First-principles data

r2SCAN+rVV10 gives the reaction O-Sn(NMe2)3* + H2O → O-Sn(NMe2)2(OH)* + HNMe2 (co-reactant's ligand exchange; following O-H* + Sn(NMe2)4 → O-Sn(NMe2)3* + HNMe2; the grafted Sn is bonded to one O and one OH of the surface) on (010)-oriented β-Ga2O3 with a hydroxylated surface, 5.8 terminal and 5.8 bridge-bonded OH per nm² (1.37 nm² cell) (remark: the reference surface relaxed to a lower form; the saddle may be that of another motion) a Sn-O distance at the transition state (a bond that the reaction forms) of 2.30 Å, a H-O distance at the transition state (a bond that the reaction forms) of 1.42 Å, a H-N distance at the transition state (a bond that the reaction forms) of 2.56 Å, a O-H distance at the transition state (a bond that the reaction breaks, shorter of two) of 0.96 Å, a O-H distance at the transition state (a bond that the reaction breaks, longer of two) of 1.05 Å and a Ga-N distance at the transition state (a bond that the reaction breaks) of 3.43 Å.